Calculated properties

Compound, Space group, Method, ΔEf [eV atom⁻¹], expt.
Ga₄Cu₉Ba, I4/mcm, r²SCAN, -0.19, -
V₃AlO₉, C2/c, r²SCAN, -2.66, -
Ag₂BaSiS₄, I222, r²SCAN+rVV10, -1.07, -
10H-ZnS, P6₃mc, HSE06, -0.97, "ZnS (zinc blende, F-43m): formation enthalpy -49.2 kcal/mol (298 K)"
Ca3CoMnO6, C2/c, r²SCAN+U+rVV10, -2.63, -
Ba2HfS4, I4/mmm, r²SCAN+rVV10, -2.27, -
NaSrFeF6, P212121, r²SCAN+U, -3.28, -
O1-NiO₂, -, r²SCAN+U+rVV10, -0.67, -
Sc₅Sb₂, C2/c, r²SCAN+rVV10, -0.66, -
GaCo₁₅B₁₆, Cm, r²SCAN, -0.20, -
InAgS₂, Pna2₁, HSE06, -0.56, -
TiVIr2, Cmcm, r²SCAN, -0.80, -
Cu₂SiTe₂Se, Imm2, r²SCAN+rVV10, -0.14, -
Ca₃BO₃As, P6₃/mmc, r²SCAN+rVV10, -2.66, -
HfSc₇B₁₆, P6/mmm, r²SCAN, -0.93, -
V₈BiY₇O₃₂, I4̄, r²SCANh, -3.14, -